Calculations on Ga2AlInSb4 (Pm) with DFT-PBE yield an energy of mixing from GaAlSb2 and GaInSb2 in the P3m1 structure of 0.203 meV/atom.
Calculations on gallium aluminum indium antimonide (Ga₄AlIn₃Sb₈) (P3m1, No. 156) with DFT-PBE yield an energy of mixing from GaAlSb2 and GaInSb2 in the P3m1 structure of 0.196 meV/atom.